Compound & Case & Method & Remark & Result \\
\hline
hydroxylated wurtzite ZnO(10-10) with 3.0 on-top OH, 3.0 μ-OH and 3.0 H2O per square nanometre & surface O atom (bonded to H and Zn, and to Zn of the adsorbate; accepting an H bond from O; 0.1 Å above the adsorbate-free surface's top heavy atom) beside the adsorbed product of the step O-H* + ZnEt2 → O-ZnEt* + C2H6, surface coverage 0.75 nm⁻² & r2SCAN ΔSCF on r2SCAN+rVV10 geometries & its lab check passed, but had no case like this; the product may have lower forms & O 1s core ionization energy (relative to the vacuum level of the surface with no adsorbate, calibrated using one experimental peak) 536.90 eV; O 1s relative binding energy (substrate line set to zero) 1.95 eV; initial-state O 1s chemical shift referenced to the substrate signal 0.67 eV; core-hole screening contribution to the O 1s BE shift relative to the substrate signal 1.28 eV \\
hydroxylated anatase TiO2(001), with 4.7 terminal OH per nm² & surface O atom (bonded to H and 2 Ti; 1.3 Å below the adsorbate-free surface's top heavy atom) beside intact adsorbed SiHCl3, coverage 0.78 per nm² & PBEsol ΔSCF on r2SCAN+rVV10 geometries & its lab check passed, but had no case like this; the real surface's full reconstruction is left out & O 1s core ionization energy (relative to the vacuum level of the surface with no adsorbate, calibrated using one experimental peak) 536.91 eV; O 1s relative binding energy (substrate line set to zero) 1.23 eV \\
(101)-oriented α-cristobalite SiO2 with a single-silanol surface concentration of 4.9 × 10¹⁴ cm⁻² & O atom (in C4H13N2OSi; bonded to H and Si; accepting an H bond from O, donating an H bond to O) of the adsorbed product of the step O-SiH(NMe2)2* + H2O2 → O-Si(NMe2)2(OH)* + H2O (earlier: SiH(NMe2)3 binds at O-H and loses NMe2 as HNMe2), surface coverage 0.61 nm⁻² & HSE06 ΔSCF on r2SCAN+rVV10 geometries & its lab check passed, but had no case like this; the product may have lower forms & O 1s core ionization energy (relative to the vacuum level of the surface with no adsorbate, calibrated using one experimental peak) 538.51 eV; O 1s relative binding energy (substrate line set to zero) 0.56 eV \\
hydroxylated (-111) surface of monoclinic HfO2 with 2.3 terminal and 2.3 bridging OH groups per nm² & O atom (in Cl3HMoO; bonded to H and Mo, and to Hf of the surface) of the adsorbed product of the step O-MoCl4* + H2O → O-MoCl3(OH)* + HCl (earlier: MoCl5 binds at O-H and loses Cl as HCl), surface coverage 0.76 nm⁻² & r2SCAN ΔSCF on r2SCAN+rVV10 geometries & its lab check passed, but had no case like this; the product may have lower forms & O 1s core ionization energy (relative to the vacuum level of the surface with no adsorbate, calibrated using one experimental peak) 536.85 eV; O 1s relative binding energy (substrate line set to zero) 1.65 eV; initial-state O 1s chemical shift referenced to the substrate signal 0.72 eV; core-hole screening contribution to the O 1s BE shift relative to the substrate signal 0.93 eV \\
bixbyite In2O3 exposing an adsorbate-free (111) plane & surface O atom (bonded to 2 In, and to Si of the adsorbate; 0.2 Å above the adsorbate-free surface's top heavy atom) beside reacted SiCl4 (split into Cl3Si (on O) and Cl (on In)), surface coverage 0.56 nm⁻² & PBEsol ΔSCF on r2SCAN+rVV10 geometries & its lab check passed, but had no case like this; other products may be lower & O 1s core ionization energy (relative to the vacuum level of the surface with no adsorbate, calibrated using one experimental peak) 536.84 eV; O 1s relative binding energy (substrate line set to zero) 1.73 eV \\
β-Si3N4(0001) with 6.0 OH and 6.0 NH per nm² & surface O atom (bonded to Si, and to Al of the adsorbate; accepting an H bond from N; 0.1 Å below the adsorbate-free surface's top heavy atom) beside intact adsorbed AlMe2Cl, coverage 0.67 per nm² & r2SCAN ΔSCF on r2SCAN+rVV10 geometries & its lab check passed, but had no case like this; the surface is metastable, as it has a lower form; a bond of the surface opens & O 1s core ionization energy (relative to the vacuum level of the surface with no adsorbate, calibrated using one experimental peak) 536.31 eV \\
(010) β-Ga2O3 hydroxylated to 5.8 bridging and 5.8 terminal OH/nm² & surface O atom (bonded to 2 Ga, and to Ti of the adsorbate; 1.6 Å below the adsorbate-free surface's top heavy atom) beside the adsorbed product of the step O-H* + Ti(NMe2)4 → O-Ti(NMe2)3* + HNMe2, surface coverage 0.73 nm⁻² & r2SCAN ΔSCF on r2SCAN+rVV10 geometries & its lab check passed, but had no case like this; the product may have lower forms & O 1s core ionization energy (relative to the vacuum level of the surface with no adsorbate, calibrated using one experimental peak) 535.03 eV; O 1s relative binding energy (substrate line set to zero) -0.71 eV; initial-state O 1s chemical shift referenced to the substrate signal -0.49 eV; core-hole screening contribution to the O 1s BE shift relative to the substrate signal -0.22 eV \\
amorphous Al2O3 between W(110) electrodes with 6.2 more O per nm² & added O atom (bonded to 3 W at 2.06 to 2.17 Å and 1 Al at 2.17 Å; 1.4 Å outside the electrode's outer plane) at interstitial O (1.4 Å outside the electrode's outer plane) in a stack & r2SCAN ΔSCF & atoms' shifts narrowly missed their lab check; one small model of the interface; the stack has a lower, rebuilt form; the oxide's binding energies are probably too high & Fermi-level-referenced O 1s binding energy (calibrated with one measured line) 530.72 eV \\
hydroxyl-terminated hexagonal La2O3(0001) with a surface OH density of 10.0 nm⁻² & surface O atom (bonded to 2 H and 2 La; donating an H bond to O; 0.1 Å above the adsorbate-free surface's top heavy atom) beside reacted SiMe3Cl (split into C3H9Si (on O) and Cl (on La)), surface coverage 0.83 nm⁻² & r2SCAN ΔSCF on r2SCAN+rVV10 geometries & its lab check passed, but had no case like this; one of several forms of this termination; the surface is metastable, as it has a lower form; other products may be lower; a little less sure, as it converged slowly & O 1s core ionization energy (relative to the vacuum level of the surface with no adsorbate, calibrated using one experimental peak) 536.84 eV \\
non-crystalline HfO2 confined between the (001) faces of two Ti3AlC electrodes & O atom (bonded to 2 Hf at 1.91 to 1.99 Å with an angle of 122°; 2.2 Å from the defect's centre; 2.3 Å into the amorphous HfO2 from the electrode's outer plane) at a Ti vacancy (in the electrode's outer plane) in a stack & r2SCAN ΔSCF & atoms' shifts narrowly missed their lab check; one small model of the interface; the stack's own moments are left out; the oxide's binding energies are probably too high & Fermi-level-referenced O 1s binding energy (calibrated with one measured line) 530.84 eV \\
Si(100)-(2×1), with one OH and one H on each dimer, and every OH on the same side of the row & O atom (in a molecule with no bond to the surface; bonded to H and O; accepting an H bond from O, donating an H bond to O; one of 2 alike) of intact adsorbed H2O2, coverage 0.85 per nm² & r2SCAN ΔSCF on r2SCAN+rVV10 geometries & the surface is metastable, as it has a lower form; at best metastable, as a reacted form is lower; less sure, as electrons probably drifted into a level that the hole pulls down; a charge-transfer final state, so the main line may lie higher & O 1s core ionization energy (relative to the vacuum level of the surface with no adsorbate, calibrated using one experimental peak) 537.59 eV \\
bare monoclinic ZrO2(-111) & surface O atom (bonded to 2 Zr, and to Si of the adsorbate; level with the adsorbate-free surface's top heavy atom) beside intact adsorbed SiCl4, coverage 0.75 per nm² & r2SCAN ΔSCF on r2SCAN+rVV10 geometries & its lab check passed, but had no case like this; at best metastable, as a reacted form is lower & O 1s core ionization energy (relative to the vacuum level of the surface with no adsorbate, calibrated using one experimental peak) 535.58 eV; O 1s relative binding energy (substrate line set to zero) 0.43 eV; initial-state O 1s chemical shift referenced to the substrate signal -0.18 eV; core-hole screening contribution to the O 1s BE shift relative to the substrate signal 0.61 eV \\
(0001)-oriented α-Al2O3 with its surface hydroxylated to 15.3 bridging OH per nm² & O atom (in C2H6AlO; bonded to C and Al; accepting an H bond from O) of the adsorbed product of the step O-AlMe2* + H2O2 → O-AlMe(OMe)* + H2O (earlier: AlMe3 monomer binds at O-H and loses Me as CH4), surface coverage 0.73 nm⁻² & HSE06 ΔSCF on r2SCAN+rVV10 geometries & its lab check passed, but had no case like this; the product may have lower forms & O 1s core ionization energy (relative to the vacuum level of the surface with no adsorbate, calibrated using one experimental peak) 535.39 eV; O 1s relative binding energy (substrate line set to zero) 1.24 eV \\
amorphous Ta2O5 with a surface OH density of 4.7 nm⁻² & surface O atom (bonded to Ta, and to Si of the adsorbate; accepting an H bond from O; 1.2 Å below the adsorbate-free surface's top heavy atom) beside reacted SiCl4 (split into Cl3Si (on O) and Cl (with no bond to the surface)), surface coverage 0.79 nm⁻² & HSE06 ΔSCF on r2SCAN+rVV10 geometries & its lab check passed, but had no case like this; one small patch, and a learned potential made the glass; the surface is metastable, as it has a lower form; other products may be lower & O 1s core ionization energy (relative to the vacuum level of the surface with no adsorbate, calibrated using one experimental peak) 535.67 eV; O 1s relative binding energy (substrate line set to zero) 0.35 eV \\
(111)-oriented TiN with one NH on every N site of the next growth layer & O atom (bonded to H, and to Ti of the surface) of intact adsorbed OH, surface coverage 1.08 nm⁻² & r2SCAN ΔSCF on r2SCAN+rVV10 geometries & its lab check passed, but had no case like this; an idealized termination; a bond of the surface opens & O 1s BE (vs. EF, one-point calibration to experiment) 532.46 eV \\
clean GaAs(110) & O atom (bonded to Ru, and to Ga of the surface; one of 2 alike) of intact adsorbed RuO4, surface coverage 0.74 nm⁻² & HSE06 ΔSCF on r2SCAN+rVV10 geometries & its lab check passed, but had no case like this; partly dissociated, with a bond stretched by over 18%; a bond of the surface opens & O 1s core ionization energy (relative to the vacuum level of the surface with no adsorbate, calibrated using one experimental peak) 534.37 eV \\